Calculated properties

| Compound | Symmetry | Case | Functional | Calculated band-gap energy [eV] | lab value |
|---|---|---|---|---|---|
| PbAl₂ZrO₆ | P4/mmm, tetragonal | - | HSE06 | 3.00 | - |
| ordered MgSe₀.₂₅Te₀.₇₅ | P3m1, trigonal | under biaxial strain of -1.5% in the (0001) plane, other dimensions fixed | GW (G₀W₀@PBE) | 3.38 | - |
| Sc₂O₃ | R3̄c, rhombohedral | uniaxially strained by -3% along [11̄00] | rev-vdW-DF2 | 4.14 | unstrained Sc2O3 (Ia-3): band gap 6.0 eV (approximate) |
| InGa₂AlSe₆ | R3, rhombohedral | ε_biax = +0.8% in the (0001) plane | optB88-vdW | 0.00 | - |
| In2GaAl3P6 | P-4m2 | - | HSE06@PBE | 2.25 | - |
| WMo | Cmme | - | PW91 | 0.00 | - |
| SnO2 | P6222 | - | mBJ+SOC | 4.04 | SnO2 (rutile, P42/mnm): band gap 3.7 eV (0 K) |
| NbVO₅ | Cm, monoclinic | - | PBEsol | 1.68 | - |
| CuGeO₂ | P4/nmm, tetragonal | - | PBE | 0.00 | - |
| CsHgF3 | Pm-3m | on the lattice of CsPbF3 | PBE+D3(BJ) | 0.68 | - |
| AlN | - | - | HSE06 | 5.40 | band gap 6.2 eV (2H, direct) |
| W₃TiS₄Te₄ | Pm, monoclinic | - | r2SCAN+D3(BJ) | 0.00 | - |
| Al₂O₃ | P4̄m2, tetragonal | - | r2SCAN | 0.84 | Al2O3 (α (sapphire), R-3c): band gap 8.8 eV |
| CuZnS₂ | P3m1, trigonal | under biaxial strain of +3% in the (0001) plane, other dimensions fixed | PBE | 0.00 | - |
| AsSbSe₃ | Pnma, orthorhombic | - | r2SCAN+D4 | 0.63 | - |
| Bi₂O₂Se | I4/mmm, tetragonal | - | HSEsol | 1.08 | - |